Q: What does r2SCAN+D3(BJ) give for Bi$_{2}$InSbTe$_{6}$ (Pm)?
A: The volume per atom is 34 A^3/atom.